Computed values

Within rev-vdW-DF2//r2SCAN+rVV10, the etch step (*O)SiF3 + HF(g) + HF(g) → *OH + HF(g) + SiF4(g) (HF breaking the last Si-O back bond, with a second HF as the proton's relay; once the site has reacted with 2 HF; the site also has a dative bond to *NH2) on amorphous Si2N2O terminated with 1.7 NH2, 3.4 OH and 3.4 NH groups per nm² (at the Si initially bonded to F at 1.64, 1.64 and 1.67 Å, N at 1.75 Å and O at 1.77 Å, breaking its 1.77 Å bond, 1.18 nm² cell) (remark: r2SCAN+rVV10 missed its lab check on barriers; a higher saddle may lie on the way; a proton is already shared or passed in the adsorbed state; its edge-sharing tetrahedra may be unusually reactive; one patch of a glass that a learned potential made; one site of one small amorphous model; other bonds change too; the reference surface relaxed to a lower form; the relay never takes the proton; the surface is metastable, as it has a lower form) is found to have an activation barrier (from the adsorbed state) of 1.81 eV.
Within RPBE//r2SCAN+rVV10, the ligand transfer F* + Sn(acac)2 → acac* + SnF(acac), which hands acac to a top Sn atom (originally bonded to 6 F) on (001) SnF4 (1.65 nm² supercell) (remark: r2SCAN+rVV10 missed its lab check on barriers; a higher saddle may lie on the way; the saddle covers only a later part of the step) is found to have an activation barrier (from the start of the path) of -0.01 eV, a transition-state energy (relative to the separated reactants) of 0.24 eV and an overall barrier (largest rise from any state to a later one, desorption included) of 0.25 eV.
Within RPBE//r2SCAN+rVV10, the reaction O-H* + InMe2(OiPr) → O-InMe(OiPr)* + CH4 (first ligand exchange) on hydroxylated bixbyite In2O3(111) with 3.4 bridging OH/nm² (1.78 nm² supercell) (remark: r2SCAN+rVV10 missed its lab check on barriers) is found to have an activation barrier (from the adsorbed state) of 1.29 eV, a transition-state energy (relative to the separated reactants) of 0.71 eV and a reverse barrier (from the adsorbed products) of 1.44 eV.
Within rev-vdW-DF2//r2SCAN+rVV10, the etch step (*Ge)GeH3 + *Ge-H → *Ge + *Ge + GeH4(g) (GeH4 leaving, with a neighbour's H; once the site has reacted with 2 H2) on Si0.5Ge0.5(100)-(2×1), with one H on each dimer atom (1.22 nm² cell) (remark: r2SCAN+rVV10 missed its lab check on barriers; one random arrangement of the alloy) is found to have an activation barrier of 1.51 eV.
The reaction O-SiHMe(OEt)* + H2O → O-SiHMe(OH)* + EtOH (co-reactant's ligand exchange; following O-H* + SiHMe(OEt)2 → O-SiHMe(OEt)* + EtOH; the grafted Si is bonded to one O of the surface) on low-cristobalite SiO2(101) carrying 4.9 single (Q³) SiOH groups per 100 Å² (cell area 1.63 nm²) was studied in r2SCAN+rVV10 (remark: this method missed its lab check on barriers; a higher saddle may lie on the way), where its activation barrier (from the adsorbed state) equals 1.17 eV, its transition-state energy (relative to the separated reactants) equals 0.38 eV and its reverse barrier (from the adsorbed products) equals 1.18 eV.
Within HSE06-D3(BJ)//r2SCAN+rVV10, the ligand transfer O* + Hacnac → O-H* + acnac* (acnac = 4-iminopent-2-en-2-olate), which hands acnac to a top Sn atom (originally bonded to 5 O) on pristine rutile SnO2(110) (1.29 nm² supercell) (remark: not checked against measurements; sensitive to the slab's thickness) is found to have an activation barrier (from the adsorbed state) of 0.26 eV, a transition-state energy (relative to the separated reactants) of -2.42 eV and a reverse barrier of 0.59 eV.
The reaction P (second layer) + Ge (top layer) → P (top layer) + Ge (second layer) (direct exchange between the top two layers; the two bonded atoms swap places directly, with no adatom or vacancy to help) on clean (001) surface of germanium with 2×1 periodicity (2.56 nm² supercell) was studied in HSE06-D3(BJ)//r2SCAN+rVV10 (remark: not checked against measurements; its electronic state is in doubt; the reference surface relaxed to a lower form), where its activation barrier equals 1.75 eV.
The etch step *GaF + HF(g) → *GaF-F + H (on 1 O), where F is shared with In (HF splitting its H-F bond; once the site has reacted with 1 HF) on bare amorphous InGaZnO4 (at a site with one Ga that starts bonded to O at 1.87, O at 1.89, O at 1.90, O at 1.94 and F at 2.20 Å, 1.16 nm² cell) was studied in r2SCAN+rVV10 (remark: not checked against measurements; a barrierless path may exist; a higher saddle may lie on the way; one patch of a glass that a learned potential made; the reference surface relaxed to a lower form; the saddle covers only a later part of the step), where its activation barrier (from the start of the path) equals 0.11 eV, its transition-state energy (relative to the separated reactants) equals -1.15 eV and its overall barrier (largest rise from any state to a later one) equals 0.11 eV.
Within HSE06-D3(BJ)//r2SCAN+rVV10, the etch step (*Ge)GeF3 → *GeF + GeF2(g) (GeF2 leaving; once the site has reacted with 2 HF) on Ge(111) with a single hydrogen atom chemisorbed on each first-layer germanium atom (cell area 1.25 nm²) (remark: r2SCAN+rVV10 missed its lab check on barriers) is found to have an activation barrier of 1.20 eV and an overall barrier (largest rise from any state to a later one, desorption included) of 1.20 eV.
Within RPBE//r2SCAN+rVV10, the reaction N-AlCl2* + NH3 + NH3 → N-AlCl(NH2)* + NH3·HCl (co-reactant's ligand exchange; following N-H* + AlCl3 → N-AlCl2* + HCl; the grafted Al is bonded to one N and two NH2 of the surface) on AlN(10-10), with one NH2 on each top Al and one H on each top N (0.93 nm² cell) (remark: r2SCAN+rVV10 missed its lab check on barriers) is found to have an activation barrier (largest rise from a minimum to a saddle) of 0.89 eV, a transition-state energy (relative to the separated reactants) of 0.84 eV and a reverse barrier (largest rise from a minimum to a saddle) of 0.80 eV.
Within RPBE//r2SCAN+rVV10, the ligand transfer F* + Al(CH3)3 → CH3* + AlF(CH3)2, which hands CH3 to a top La atom (originally bonded to 9 F; already with 2 CH3 in place of as many F) on LaF3(0001) (1.33 nm² cell) (remark: r2SCAN+rVV10 missed its lab check on barriers; a higher saddle may lie on the way; the barrier may be largely the molecule's release from another site) is found to have an activation barrier (from the adsorbed state) of 1.69 eV, a transition-state energy (relative to the separated reactants) of 1.52 eV and a reverse barrier (from the adsorbed products) of 0.56 eV.
Within rev-vdW-DF2//r2SCAN+rVV10, the reaction InMe3 → InMe2* + Me* (dissociative adsorption) on clean Al(111) (1.10 nm² supercell) (remark: r2SCAN+rVV10 missed its lab check on barriers) is found to have an activation barrier (from the adsorbed state) of 0.08 eV, a transition-state energy (relative to the separated reactants) of -0.63 eV, a reverse barrier of 0.50 eV and an overall barrier (largest rise from any state to a later one) of 0.08 eV.
The reaction Cl* + SiMe3* → SiMe3Cl (ligand's removal by a reducing agent's fragment; following SiMe3Cl → SiMe3* + Cl*; the grafted Si is bonded to three Ta of the surface) on clean Ta(110) (1.23 nm² supercell) was studied in r2SCAN+rVV10 (remark: not checked against measurements), where its activation barrier equals 2.34 eV, its reverse barrier (from the adsorbed products) equals 0.20 eV and its overall barrier (largest rise from any state to a later one, desorption included) equals 3.05 eV.
Within HSE06-D3(BJ)//r2SCAN+rVV10, the reaction N2H4(g) → N2H3* + H* (dissociative adsorption; N2H3 goes to the In atom and H to the N atom) at two top atoms that face each other across a trough (bare In and bare N) on clean InN (10-10) (1.61 nm² supercell) (remark: r2SCAN+rVV10 missed its lab check on barriers) is found to have an activation barrier (from the adsorbed state) of 0.16 eV, a transition-state energy (relative to the separated reactants) of -1.65 eV and a reverse barrier of 0.74 eV.
Within r2SCAN+rVV10, the reaction SiHMe3 → SiMe3* + H* (dissociative adsorption) on clean Cu(111) (0.88 nm² supercell) (remark: this method missed its lab check on barriers) is found to have an activation barrier (from the adsorbed state) of 0.16 eV, a transition-state energy (relative to the separated reactants) of -0.52 eV, a reverse barrier of 0.56 eV and an overall barrier (largest rise from any state to a later one) of 0.16 eV.
Within HSE06-D3(BJ)//r2SCAN+rVV10, the reaction SH* → S* + H* (decomposition of an adsorbed fragment; the group's H moves to a surface P atom that is three or more bonds from its site, and its S atom bonds to a surface Ga atom that is two bonds from its site) at two bonded surface atoms (Ga-SH and P-H) on otherwise clean GaP(110) (1.25 nm² cell) (remark: r2SCAN+rVV10 missed its lab check on barriers) is found to have an activation barrier (from the start of the path) of 0.78 eV and a reverse barrier (largest rise from a minimum to a saddle) of 0.04 eV.
The etch step *PH2 + *PH → *P + PH3(g) (PH3 forming from PH2 and a neighbouring PH; once the site has reacted with 3 HCl) on bare InP(110) (1.47 nm² cell) was studied in rev-vdW-DF2//r2SCAN+rVV10 (remark: not checked against measurements; a higher saddle may lie on the way; the initial surface may have a lower form; the reference surface relaxed to a lower form; the saddle covers only a later part of the step), where its activation barrier (from the start of the path) equals 0.50 eV.
Within RPBE//r2SCAN+rVV10, the reaction O-GaEt2* + H2O → O-GaEt(OH)* + C2H6 (co-reactant's ligand exchange; following O-H* + GaEt3 → O-GaEt2* + C2H6; the grafted Ga is bonded to one O and one OH of the surface) on m-HfO2(-111) surface with mixed hydroxylation, 2.3 bridging and 2.3 terminal OH per nm² (1.31 nm² supercell) (remark: r2SCAN+rVV10 missed its lab check on barriers; a higher saddle may lie on the way; the barrier may be largely the molecule's release from another site; the saddle covers only a later part of the step) is found to have an activation barrier (from the adsorbed state) of 0.94 eV and a transition-state energy (relative to the separated reactants) of 0.29 eV.
The reaction SiH3Cl(g) → SiH3* + Cl* (dissociative adsorption) at two top atoms that face each other across a trough (bare Si and bare Si) on H-terminated Si(110) except at the reaction site (1.25 nm² supercell) was studied in HSE06-D3(BJ)//r2SCAN+rVV10 (remark: r2SCAN+rVV10 missed its lab check on barriers), where its activation barrier (from the adsorbed state) equals 0.47 eV, its transition-state energy (relative to the separated reactants) equals 0.09 eV, its reverse barrier equals 2.62 eV and its overall barrier (largest rise from any state to a later one) equals 0.47 eV.
Within ωB97M-V//r2SCAN+rVV10, the ligand transfer F* + AlCl(CH3)2 → Cl* + AlF(CH3)2, which hands Cl to a top Pb atom (originally bonded to 7 F) on (111) surface of β-PbF2 (1.35 nm² supercell) (remark: r2SCAN+rVV10 missed its lab check on barriers; may include a rearrangement of the surface; no saddle was found; the barrier may be largely the molecule's release from another site) is found to have an activation barrier (from the adsorbed state) of 1.66 eV.
Within r2SCAN+rVV10, the etch step (*N)2(*NH)Si(SH) + HF(g) → (*N)2(*NH)SiF + H2S(g) (HF replacing SH) on β-Si3N4(0001) with surface group densities of 6.0 nm⁻² for NH2 and 6.0 nm⁻² for NH (cell area 1.50 nm²) (remark: this method missed its lab check on barriers) is found to have an activation barrier (from the adsorbed state) of 2.06 eV.
The reaction SiH3(NiPr2) → SiH3* + NiPr2* (dissociative adsorption) on Mo(110) with a 0.5 ML p(2×1) O overlayer in threefold hollow sites (1.12 nm² supercell) was studied in rev-vdW-DF2//r2SCAN+rVV10 (remark: r2SCAN+rVV10 missed its lab check on barriers; a barrierless path may exist; a lower path may exist), where its activation barrier (from the adsorbed state) equals 1.24 eV, its transition-state energy (relative to the separated reactants) equals 0.70 eV, its reverse barrier equals 0.78 eV and its overall barrier (largest rise from any state to a later one) equals 1.24 eV.
Within rev-vdW-DF2 on r2SCAN+rVV10 geometries, the reaction Ge-Se + HBr → Ge-Br + H-Se of one molecule with one Ge-Se bond in GeSe2 in the amorphous state (at the bond with the most stable TS found) (remark: barely checked against measurements; a learned potential made the glass; probably about 0.2 eV too low, to judge by coupled cluster on molecules) is found to have an activation barrier (from the molecule's lowest state beside the bond) of 0.50 eV.
The etch step CH2F2(g) → CH2F (on 1 O and 1 Ti) + F (on 1 Ti) (CH2F2 breaking its C-F bond) on tetragonal SrTiO3(001) exposing a bare TiO2 surface plane (1.21 nm² supercell) was studied in ωB97M-V//r2SCAN+rVV10 (remark: not checked against measurements), where its activation barrier (from the adsorbed state) equals 1.49 eV, its transition-state energy (relative to the separated reactants) equals 0.81 eV, its reverse barrier equals 3.17 eV and its overall barrier (largest rise from any state to a later one) equals 1.49 eV.
The reaction Si2Cl6 → SiCl3* + SiCl3* (dissociative adsorption; SiCl3 = trichlorosilyl) on bare anatase TiO2(101) (1.16 nm² cell) was studied in r2SCAN+rVV10 (remark: this method missed its lab check on barriers), where its activation barrier (from the adsorbed state) equals 1.23 eV, its transition-state energy (relative to the separated reactants) equals 0.38 eV, its reverse barrier equals 1.34 eV and its overall barrier (largest rise from any state to a later one) equals 1.23 eV.
Within ωB97M-V//r2SCAN+rVV10, the reaction H2(g) + Cl* → H* + HCl(g) (exchange with a surface group; the molecule's H atom bonds to the surface group's Cl atom, and the rest of the molecule stays on the surface) at a surface In atom on otherwise clean InSb(110) (a neighbouring Sb bears H, 1.80 nm² cell) (remark: not checked against measurements) is found to have an activation barrier (from the adsorbed state) of 0.93 eV, a transition-state energy (relative to the separated reactants) of 0.81 eV, a reverse barrier (from the adsorbed products) of 0.03 eV and an overall barrier (largest rise from any state to a later one, desorption included) of 1.35 eV.
The reaction Hf-O + NH3 → Hf-NH2 + H-O of one molecule with one Hf-O bond in amorphous Hf2Si2O5N2 (at one 2.24 Å bond picked for a low transition state, with the attacked Hf bonded to 6 O, and the leaving O to 1 Si and 2 Hf at angles of 98° and 142° to the bond) was studied in r2SCAN on r2SCAN+rVV10 geometries (remark: barely checked against measurements; a learned potential made the glass; other bonds change too; probably about 0.2 eV too low, to judge by coupled cluster on molecules; the search is unsure in glasses with a metal; includes the molecule's move from another atom, where it may react more easily), where its activation barrier (from the molecule's lowest state beside the bond) equals 0.32 eV.
The reaction O-Ti(OiPr)3* + H2O → O-Ti(OH)(OiPr)2* + iPrOH (co-reactant's ligand exchange; following O-H* + Ti(OiPr)4 → O-Ti(OiPr)3* + iPrOH; the grafted Ti is bonded to two O and one OH of the surface) on monoclinic ZrO2(001) bearing 7.5 bridging OH per nm² (hydroxylated) (cell area 1.07 nm²) was studied in r2SCAN+rVV10 (remark: this method missed its lab check on barriers; a lower path may exist; the barrier may be largely the molecule's release from another site), where its activation barrier (from the adsorbed state) equals 1.47 eV, its transition-state energy (relative to the separated reactants) equals 0.48 eV and its reverse barrier (from the adsorbed products) equals 1.26 eV.
Within HSE06-D3(BJ)//r2SCAN+rVV10, the reaction Ga(CH3)3(g) → Ga(CH3)2* + CH3* (dissociative adsorption) at two atoms of one trimer (bare As and bare As) on clean InAs(111)B-2×2 (1.92 nm² cell) (remark: r2SCAN+rVV10 missed its lab check on barriers) is found to have an activation barrier (from the adsorbed state) of 1.59 eV, a transition-state energy (relative to the separated reactants) of 0.79 eV and an overall barrier (largest rise from any state to a later one) of 1.59 eV.
The reaction O-ZnCl* + H2O → O-Zn(OH)* + HCl (co-reactant's ligand exchange; following O-H* + ZnCl2 → O-ZnCl* + HCl; the grafted Zn is bonded to one O and two OH of the surface) on OH-terminated β-Ga2O3(010) with 5.8 terminal OH/nm² plus 5.8 bridging OH/nm² (1.37 nm² supercell) was studied in HSE06-D3(BJ)//r2SCAN+rVV10 (remark: r2SCAN+rVV10 missed its lab check on barriers; the barrier may be largely the molecule's release from another site; the reference surface relaxed to a lower form), where its activation barrier (from the adsorbed state) equals 1.57 eV, its transition-state energy (relative to the separated reactants) equals 0.81 eV, its reverse barrier (from the adsorbed products) equals -0.01 eV and its overall barrier (largest rise from any state to a later one, desorption included) equals 1.84 eV.
Within PBE0-D3(BJ) on r2SCAN+rVV10 geometries, the reaction Si-O + HCl → Si-Cl + H-O of one molecule with one Si-O bond in non-crystalline SiOₓ of composition x = 1.5 (Si44O66 cell) (at the bond with the most stable TS found) (remark: barely checked against measurements; the glass is a bond-switching model; probably about 0.2 eV too low, to judge by coupled cluster on molecules) is found to have an activation barrier (from the molecule's lowest state beside the bond) of 0.62 eV.
Within HSE06-D3(BJ)//r2SCAN+rVV10, the etch step *GaBr + HBr(g) → *GaBr-Br + H (on 1 As), where Br is shared with Ga (HBr splitting its H-Br bond; once the site has reacted with 1 HBr) on clean (110) facet of GaAs (cell area 1.35 nm²) (remark: not checked against measurements; a barrierless path may exist; a higher saddle may lie on the way; the molecule first splits at other atoms; the saddle covers only a later part of the step) is found to have an activation barrier (from the start of the path) of 1.05 eV and a transition-state energy (relative to the separated reactants) of -0.47 eV.